formula, symmetry, functional, remark, result
CaAg2InS4, I-42m, r²SCAN, -, shear modulus 15.8 GPa; Young's modulus 43.3 GPa; Poisson ratio 0.37; density 4.69 g/cm³; hydrostatic bulk modulus 53.8 GPa; universal anisotropy index 3.8
CaBi2FeO6, R3, HSE06, -, calculated band gap 1.1 eV
SrIr2SiAs, I4mm, r²SCAN, -, volume 18 Å³/atom
Hf3C2As, P63/mmc, r²SCAN, -, volume 15 Å³/atom
La2YAg2, P4/mbm, r²SCAN, -, shear modulus 12.3 GPa; Young's modulus 34.0 GPa; Poisson ratio 0.39; density 6.63 g/cm³; hydrostatic bulk modulus 51.2 GPa; universal anisotropy index 1.6
CaIrZn2, Cmcm, r²SCAN, -, interband ε2 (3 eV) 8.6; interband ε2 (5 eV) 3.7
ErCu4Ag, F-43m, r²SCAN, -, states at the Fermi level 0.56 per eV per atom
K3YSc2Se6, C2/m, r2SCAN+rVV10, -, energy above hull 7 meV/atom; cohesive energy 4.59 eV/atom; density 4.00 g/cm³
NaHf2N3, Cmcm, r²SCAN, -, electron mass (along b) 0.21 m_e; electron mass (along c) 0.24 m_e; electron mass (along a) 2.5 m_e
Ca2Pd3ZnGa4, P-4m2, r²SCAN, -, permittivity at 633 nm (ε1) -15; permittivity at 633 nm (ε2) 9.2
ScTi5Rh6, Cmmm, r²SCAN, -, states at the Fermi level 0.65 per eV per atom
NaInSn2I6, R3, r2SCAN+rVV10, -, mean Bader charge (Na) 0.87 e; mean Bader charge (In) 0.65 e; mean Bader charge (Sn) 0.99 e; mean Bader charge (I) -0.58 e
La2YPdPt2Sn3, Amm2, r²SCAN, -, absorption of a small sphere in water (400 to 700 nm) 14 μm²/μm³; absorption of a small sphere in water (700 to 1350 nm) 4.1 μm²/μm³
Sc4Pt3Au, R-3m, r²SCAN, "metallic, and in good metals electrons carry most of the heat", bulk over shear modulus 3.15; longitudinal sound speed 4.27 km/s; transverse sound speed 2.02 km/s; mean sound speed 2.27 km/s; Debye temperature 257 K; minimum lattice thermal conductivity 0.67 W/(m K)
C12H20CoN2O12, P-1, r2SCAN+U+rVV10, -, electron density of states mass 4.2 m_e; effective density of conduction states at 300 K 2.1e+20 per cm³; distance to the next conduction band of its spin 0.00 eV; hole density of states mass 19 m_e; effective density of valence states at 300 K 2.1e+21 per cm³; distance to the next valence band of its spin 0.31 eV
CsYBe2Cl8, R-3, r2SCAN+SOC, -, valence spin splitting 0.00 meV; valence spin splitting coefficient α 0.00 eV Å; conduction spin splitting 0.00 meV; conduction spin splitting coefficient α 0.00 eV Å
PdBr3, C2/c, HSE06, -, calculated least direct gap 1.18 eV; calculated band gap with spin-orbit coupling 1.02 eV
LaPdPtIn, P-6m2, r²SCAN, -, energy of formation -1.0 eV/atom
Sr2Cu2In, Cmmm, r²SCAN, -, "electrons per atom (filled shells, Cu 3d) 9.9; band centre from the Fermi level (filled shells, Cu 3d) -2.89 eV; electrons per atom (filled shells, In 5s) 1.7; band centre from the Fermi level (filled shells, In 5s) -5.16 eV; electrons per atom (filled shells, In 5p) 2.8; band centre from the Fermi level (filled shells, In 5p) -1.33 eV"
TiMn6Al6, Imm2, r²SCAN, -, net moment 0.0 μB/atom
KU2O6, F-43m, r2SCAN+U, -, net moment 0.1 μB/atom
Zr2AlSe, Cmcm, r²SCAN, -, resistivity times mean free path along worst axis 113 ×10⁻¹⁶ Ω m²
TlHgAuTe2, P2/c, r2SCAN+rVV10, -, interband ε2 (0.5 eV) 0.64; interband ε2 (0.75 eV) 2.2; interband ε2 (1 eV) 8.5; interband ε2 (1.25 eV) 12; interband ε2 (1.5 eV) 18; interband ε2 (2 eV) 13
Pt2AuSn6, P-31m, r²SCAN, -, states at Fermi level with spin-orbit coupling 0.41 per eV per atom
MoCrRh2, I4/mmm, r²SCAN, -, states at the Fermi level per eV per atom of its element (Mo 4d) 0.96; states at the Fermi level per eV per atom of its element (Cr 3d) 1.07; states at the Fermi level per eV per atom of its element (Rh 4d) 0.50
ScAuIn, P63/mmc, r²SCAN, -, mean Bader charge (Sc) 1.58 e; mean Bader charge (Au) -1.51 e; mean Bader charge (In) -0.07 e
CuZnP2O7, P-1, r2SCAN+U, -, quadrupole coupling size (Zn) 13.8 MHz; highest NQR line (Zn) 3.96 MHz
Eu2Cu(SO4)2(TeO3)2, P-1, r2SCAN+U, -, "electrons per atom (filled shells, Te 5s) 1.4; band centre from the valence band top (filled shells, Te 5s) -8.03 eV; electrons per atom (filled shells, Te 5p) 1.9; band centre from the valence band top (filled shells, Te 5p) -4.06 eV; electrons per atom (filled shells, S 3p) 1.2; band centre from the valence band top (filled shells, S 3p) -6.58 eV"
CsK2AgCl4, Cmcm, r2SCAN+rVV10, -, distance to the next valence band 0.00 eV
MgAu2F8, P21/c, r2SCAN shifted to the HSE06 gap, -, refractive index at long wavelengths 1.65; electronic permittivity 2.73; refractive index at 589 nm 1.68; birefringence at long wavelengths 0.242; birefringence at 589 nm 0.263; Abbe number 38
Rb3La2CeO6, C2/m, HSE06, -, sizes of the largest moments within atomic spheres (Ce) 0.94 μB
YPdAgAu, F-43m, r²SCAN, -, colour CIELAB (L*) 79; colour CIELAB (a*) 21; colour CIELAB (b*) 21; colour CIELAB (C*) 30